Calculated properties

Si, diffusion of Si-site Sb via Si vacancies, path: the lowest for long-range travel, charge -1 by r²SCAN (remark: a rival form or path lies close; this method missed its lab check) → lowest principal value of the elastic dipole difference, saddle point minus orientation-averaged ground state (positive = expansive) -9.4 eV, middle eigenvalue of ΔP = P_saddle − ⟨P_ground state⟩, with ⟨ ⟩ the average over orientations (positive for lattice expansion) 3.3 eV, highest principal value of the activation elastic dipole tensor (saddle point minus orientation-averaged ground state, positive for expansion) 3.3 eV
GaAs, Li interstitial migration, path: the lowest for long-range travel, charge +1 by r²SCAN (remark: a rival form or path lies close; this method missed its lab check) → lowest principal value of the elastic dipole difference, saddle point minus orientation-averaged ground state (positive = expansive) -0.5 eV, middle eigenvalue of ΔP = P_saddle − ⟨P_ground state⟩, with ⟨ ⟩ the average over orientations (positive for lattice expansion) 1.9 eV, highest principal value of the activation elastic dipole tensor (saddle point minus orientation-averaged ground state, positive for expansion) 1.9 eV
monoclinic ZrO₂ (No. 14), Ga interstitial migration, path: the lowest for long-range travel within one plane, charge +3 by PBEsol (remark: a rival form or path lies close; not checked against measurements) → lowest principal value of the elastic dipole difference, saddle point minus orientation-averaged ground state (positive = expansive) -7.9 eV, middle eigenvalue of ΔP = P_saddle − ⟨P_ground state⟩, with ⟨ ⟩ the average over orientations (positive for lattice expansion) 15.5 eV, highest principal value of the activation elastic dipole tensor (saddle point minus orientation-averaged ground state, positive for expansion) 19.6 eV
Nb (Im-3m), N migration by the interstitial mechanism, path: the lowest for long-range travel by PBEsol (remark: an unconfirmed saddle; this method missed its lab check) → lowest principal value of the elastic dipole difference, saddle point minus orientation-averaged ground state (positive = expansive) -1.3 eV, middle eigenvalue of ΔP = P_saddle − ⟨P_ground state⟩, with ⟨ ⟩ the average over orientations (positive for lattice expansion) 4.3 eV, highest principal value of the activation elastic dipole tensor (saddle point minus orientation-averaged ground state, positive for expansion) 4.3 eV
hcp Ru (P63/mmc), Co migration by the vacancy mechanism, path: the lowest for long-range travel, on Ru's site, paired with a vacancy of Ru by PBEsol (remark: a rival form or path lies close; this method missed its lab check) → lowest principal value of the elastic dipole difference, saddle point minus orientation-averaged ground state (positive = expansive) -1.0 eV, middle eigenvalue of ΔP = P_saddle − ⟨P_ground state⟩, with ⟨ ⟩ the average over orientations (positive for lattice expansion) 1.4 eV, highest principal value of the activation elastic dipole tensor (saddle point minus orientation-averaged ground state, positive for expansion) 11.2 eV
C54 TiSi2 (Fddd), F migration by the interstitial mechanism, path: the lowest for long-range travel along one line by RPBE (remark: a rival form or path lies close; not checked against measurements) → lowest principal value of the elastic dipole difference, saddle point minus orientation-averaged ground state (positive = expansive) -5.3 eV, middle eigenvalue of ΔP = P_saddle − ⟨P_ground state⟩, with ⟨ ⟩ the average over orientations (positive for lattice expansion) 2.0 eV, highest principal value of the activation elastic dipole tensor (saddle point minus orientation-averaged ground state, positive for expansion) 3.4 eV
Ag, F interstitial migration, path: the lowest for long-range travel by PBEsol (remark: this method missed its lab check) → lowest principal value of the elastic dipole difference, saddle point minus orientation-averaged ground state (positive = expansive) -3.1 eV, middle eigenvalue of ΔP = P_saddle − ⟨P_ground state⟩, with ⟨ ⟩ the average over orientations (positive for lattice expansion) 3.8 eV, highest principal value of the activation elastic dipole tensor (saddle point minus orientation-averaged ground state, positive for expansion) 3.8 eV
body-centered cubic Ta, C interstitial migration, path: the lowest for long-range travel by RPBE (remark: the same calculation in PBEsol missed its lab check) → lowest principal value of the elastic dipole difference, saddle point minus orientation-averaged ground state (positive = expansive) -3.3 eV, middle eigenvalue of ΔP = P_saddle − ⟨P_ground state⟩, with ⟨ ⟩ the average over orientations (positive for lattice expansion) 3.8 eV, highest principal value of the activation elastic dipole tensor (saddle point minus orientation-averaged ground state, positive for expansion) 3.8 eV
Cu (Fm-3m), Ti migration by the vacancy mechanism, path: the lowest for long-range travel, on Cu's site, paired with a vacancy of Cu by RPBE (remark: a rival form or path lies close; the same calculation in PBEsol missed its lab check) → lowest principal value of the elastic dipole difference, saddle point minus orientation-averaged ground state (positive = expansive) -1.2 eV, middle eigenvalue of ΔP = P_saddle − ⟨P_ground state⟩, with ⟨ ⟩ the average over orientations (positive for lattice expansion) 0.6 eV, highest principal value of the activation elastic dipole tensor (saddle point minus orientation-averaged ground state, positive for expansion) 5.6 eV
beta-Ga₂O₃, diffusion of Ga-site Hf via Ga vacancies, path: the lowest for long-range travel along one line, charge -2 by HSE06 (remark: depends on the cell's size; not checked against measurements) → lowest principal value of the elastic dipole difference, saddle point minus orientation-averaged ground state (positive = expansive) -6.0 eV, middle eigenvalue of ΔP = P_saddle − ⟨P_ground state⟩, with ⟨ ⟩ the average over orientations (positive for lattice expansion) 0.7 eV, highest principal value of the activation elastic dipole tensor (saddle point minus orientation-averaged ground state, positive for expansion) 16.5 eV
Rh, diffusion of Rh-site Ru via Rh vacancies, path: the lowest for long-range travel by PBEsol (remark: a rival form or path lies close; this method missed its lab check) → lowest principal value of the elastic dipole difference, saddle point minus orientation-averaged ground state (positive = expansive) 0.0 eV, middle eigenvalue of ΔP = P_saddle − ⟨P_ground state⟩, with ⟨ ⟩ the average over orientations (positive for lattice expansion) 2.4 eV, highest principal value of the activation elastic dipole tensor (saddle point minus orientation-averaged ground state, positive for expansion) 13.3 eV
wurtzite ZnO (P63mc), Cu migration by the vacancy mechanism, path: the lowest for long-range travel within one plane, on Zn's site, paired with a vacancy of Zn, charge -2 by r²SCAN (remark: a rival form or path lies close; the supercell may bias an open shell's anisotropy; not checked against measurements) → lowest principal value of the elastic dipole difference, saddle point minus orientation-averaged ground state (positive = expansive) -11.1 eV, middle eigenvalue of ΔP = P_saddle − ⟨P_ground state⟩, with ⟨ ⟩ the average over orientations (positive for lattice expansion) -4.4 eV, highest principal value of the activation elastic dipole tensor (saddle point minus orientation-averaged ground state, positive for expansion) -0.7 eV
HfO2 (Pca21), Mg migration by the interstitial mechanism, path: the lowest for long-range travel along one line, charge +2 by PBEsol (remark: not checked against measurements) → lowest principal value of the elastic dipole difference, saddle point minus orientation-averaged ground state (positive = expansive) -14.1 eV, middle eigenvalue of ΔP = P_saddle − ⟨P_ground state⟩, with ⟨ ⟩ the average over orientations (positive for lattice expansion) -1.0 eV, highest principal value of the activation elastic dipole tensor (saddle point minus orientation-averaged ground state, positive for expansion) 10.8 eV
AlAs, O interstitial migration, path: the lowest for long-range travel, charge -2 by r²SCAN (remark: a rival form or path lies close; not checked against measurements) → lowest principal value of the elastic dipole difference, saddle point minus orientation-averaged ground state (positive = expansive) -9.2 eV, middle eigenvalue of ΔP = P_saddle − ⟨P_ground state⟩, with ⟨ ⟩ the average over orientations (positive for lattice expansion) -7.0 eV, highest principal value of the activation elastic dipole tensor (saddle point minus orientation-averaged ground state, positive for expansion) 10.5 eV
BN (F-43m), Na migration by the interstitial mechanism, path: the lowest for long-range travel, charge +1 by HSE06 (remark: not checked against measurements) → lowest principal value of the elastic dipole difference, saddle point minus orientation-averaged ground state (positive = expansive) -20.4 eV, middle eigenvalue of ΔP = P_saddle − ⟨P_ground state⟩, with ⟨ ⟩ the average over orientations (positive for lattice expansion) 23.4 eV, highest principal value of the activation elastic dipole tensor (saddle point minus orientation-averaged ground state, positive for expansion) 23.4 eV
MgO, N interstitial migration, path: the lowest for long-range travel, charge +1 by r²SCAN (remark: the supercell may bias an open shell's anisotropy; not checked against measurements) → lowest principal value of the elastic dipole difference, saddle point minus orientation-averaged ground state (positive = expansive) -6.7 eV, middle eigenvalue of ΔP = P_saddle − ⟨P_ground state⟩, with ⟨ ⟩ the average over orientations (positive for lattice expansion) -2.2 eV, highest principal value of the activation elastic dipole tensor (saddle point minus orientation-averaged ground state, positive for expansion) 9.0 eV